Simulation summary

r2SCAN-D4//ωB97X-D3(BJ) run on gaseous CrBr4⁺, doublet, cation of: chromium tetrabromide (remark: a ground state's spin is unsure) finished: electronic energy difference E(quartet) − E(doublet) = 1.49 eV
rev-vdW-DF2 run on HCO* on Si-terminated NiSi₂(111) (remark: this method missed its lab check) finished: formation energy w.r.t. CH₄(g) + H₂O(g) + H₂(g) = 1.69 eV
ωB97X-D3(BJ) run on gaseous CH2NHMe⁻, singlet, anion of: methylaminomethyl radical (remark: more diffuse functions might bind the anion more; the ion is at best metastable) finished: Hirshfeld group charge of CH₂ = -0.65 e, Hirshfeld group charge of NH = -0.22 e, Hirshfeld group charge of CH₃ = -0.13 e
r²SCAN run on niobium (Nb) (Im3̄m, #229), N hopping between interstitial positions, at the highest saddle for diffusion in three dimensions, N next to 4 Nb finished: Bader charge on N = -1.59 e, Bader atomic volume of nitrogen = 10.4 Å^3